First-principles data

Q: What does r2SCAN give for LiTaSiO5 (P21/c)?
A: The bulk modulus B is 135 GPa.

Q: What does r2SCAN+rVV10 give for ZrAsTe (P4/nmm)?
A: The bulk modulus B is 80 GPa.